Simulation summary

HSE06 run on SnAuZnCuSe4 (I-4, tetragonal) finished: theoretical least direct gap = 0.39 eV, theoretical band gap with spin-orbit coupling = 0.31 eV